{"formula": "Ag₂Pd₅Se", "sg": "I4mm, tetragonal", "case": "same cell size and shape as Pd₅Ag₂Te", "xc": "PBEsol", "⟨d⟩ from the Se site to its 9 NNs [Å]": 2.727}